Crystal	Space group	Case	Theory	Remark	Result
intermetallic CaNi4Ga8	C2/m	Ge substitutional on Ga (Ge(Ga)) (site 3 of 4), 1 out of 16	r2SCAN	-	density of states within about 0.4 eV of the Fermi energy 0.340 states/eV per atom
intermetallic Y2ScRh3(010) slab	Cmmm	14.1 Å thick film	HSE06	-	calculated energy band gap 0.00 eV
Rb2TiCl4Br2(100) slab	I4/mmm	7.1 Å thick film	HSE06	-	mean nearest-neighbor separation 2.621 angstrom; slab thickness d between the centres of the outermost atoms 6.812 angstrom; shortest interatomic distance d_min 2.286 angstrom
MnIr5	-	(010) film, about 11 Å thick, with Pt for the outermost Ir	HISS	doubtful	work function 5.37 eV
Pb7S3SeTe3	Cm	neutral Te vacancy defect (v(Te)) (site 1 of 3), relative to the pure elements, supercell of 42 atoms	PBEsol	-	defect formation energy 1.89 eV
Ba3Sb2O	Pbam	Te substituting for Sb (site 2 of 2), 1 in 16	HSE06	-	ΔE_sub -0.58 eV
Sr2Pd4PSb3	P-4m2	Cd substituting for Sb (4-fold site), 1 in 12	r2SCAN	-	density of states within about 0.4 eV of the Fermi energy 0.465 states/eV per atom
lanthanum bismuth sulfide (La3BiS2)	P-3m1	(11-20) facet, 8.6 Å thick film	PBEsol	-	density of states within about 0.2 eV of the Fermi energy 0.618 states/eV per atom
strontium aluminum oxide (SrAl4O7)	C2/c	Sc substitutional on Al (Sc(Al)) (site 2 of 2), 1 out of 8	r2SCAN	-	ΔE_sub -0.25 eV
TbC3O6H3	R3m	neutral H vacancy defect (v(H)), supercell of 26 atoms	PBEsol	-	density of states within about 0.4 eV of the Fermi energy 0.475 states/eV per atom; electron spin polarization in an energy window around EF -99.99 %; net magnetic moment of the simulation cell (spin only) 11 Bohr magnetons; maximum site-projected spin moment 5.816 Bohr magnetons
scandium vanadium boride (ScV3B8)	P6/mmm	neutral Sc vacancy defect (Va(Sc)), supercell of 48 atoms	HSEsol	-	density of states within about 0.4 eV of the Fermi energy 0.240 states/eV per atom
thorium iron germanide (ThFe2Ge2)	I4/mmm	(101) facet, 7.5 Å thick film	MACE-MPA-0 (machine-learned potential)	-	specific surface energy 1.37 J/m^2